We ran r2SCAN+rVV10 on the reaction Si-N + H2 → Si-H + H-N of one molecule with one Si-N bond in Si4O5N2 (amorphous) (at one 1.74 Å bond picked as typical, with the attacked Si bonded to 2 O and 2 N, and the leaving N to 3 Si at angles of 115° and 126° to the bond) (remark: barely checked against measurements; a learned potential made the glass; probably about 0.2 eV too low, to judge by coupled cluster on molecules; the highest of 3 saddles) and found that its energy of the transition state with respect to the separated reactants (free molecule and glass) is 2.74 eV and its ΔE‡ relative to the molecule's lowest minimum beside the bond is 2.72 eV.

We ran HSE06-D3(BJ)//r2SCAN+rVV10 with a ωB97M-V cluster correction on the reaction O-InMe2* + H → O-InMe* + CH4 (ligand's removal by a hydrogen atom; following O-H* + InMe3 → O-InMe2* + CH4; the grafted In is bonded to one O and one OH of the surface) on (101) surface of α-cristobalite SiO2 with 4.9 Q³ silanols per nm² (1.63 nm² cell) (remark: not checked against measurements; a lower path may exist) and found that its energy of the transition state with respect to the infinitely separated reactants is -0.16 eV, its back-reaction barrier from the surface-bound products is 1.76 eV and its overall activation energy (maximum energy increase from any state to any later state, including desorption) is 0.20 eV.

We ran r2SCAN+rVV10 on the reaction As-Se + H2 → As-H + H-Se of one molecule with one As-Se bond in As2Se3 (amorphous) (at one 2.44 Å bond picked for a low transition state, with the attacked As bonded to 3 Se, and the leaving Se to 2 As at an angle of 84° to the bond) (remark: barely checked against measurements; a learned potential made the glass; other bonds change too; probably about 0.2 eV too low, to judge by coupled cluster on molecules) and found that its energy of the transition state with respect to the separated reactants (free molecule and glass) is 1.10 eV and its ΔE‡ relative to the molecule's lowest minimum beside the bond is 0.87 eV.

When the reaction Ge-Se + HF → Ge-F + H-Se of one molecule with one Ge-Se bond in GeSe2 (amorphous) (at one 2.56 Å bond picked for a low transition state, with the attacked Ge bonded to 2 Se, and the leaving Se to 2 Ge at an angle of 111° to the bond) is calculated with PBE0-D3(BJ) on r2SCAN+rVV10 geometries (remark: barely checked against measurements; a learned potential made the glass; other bonds change too; probably about 0.2 eV too low, to judge by coupled cluster on molecules), the energy of the transition state with respect to the separated reactants (free molecule and glass) is 0.43 eV and the ΔE‡ relative to the molecule's lowest minimum beside the bond is 0.50 eV.

We ran rev-vdW-DF2 on r2SCAN+rVV10 geometries on the reaction Si-F + H2S → Si-SH + HF of one molecule with one Si-F bond in fluorosilicate glass (SiOF) with 7% F (modelled as Si36F8O68) (at one 1.58 Å bond picked for a low transition state, with the attacked Si bonded to 1 F and 3 O, and the leaving F to 1 Si) (remark: barely checked against measurements; the glass is a bond-switching model; probably about 0.2 eV too low, to judge by coupled cluster on molecules) and found that its energy of the transition state with respect to the separated reactants (free molecule and glass) is 1.35 eV and its ΔE‡ relative to the molecule's lowest minimum beside the bond is 1.81 eV.

When the reaction Si-C + HCl → Si-Cl + H-C of one molecule with one Si-C bond in amorphous hydrogenated silicon carbide (a-SiC:H) containing 42 at.% hydrogen (Si40C44H60 model) (lowest found in a search over such bonds) is calculated with r2SCAN+rVV10 (remark: barely checked against measurements; the glass is a bond-switching model; probably about 0.2 eV too low, to judge by coupled cluster on molecules; the molecule may have easier ways to react), the energy of the transition state with respect to the separated reactants (free molecule and glass) is 0.45 eV.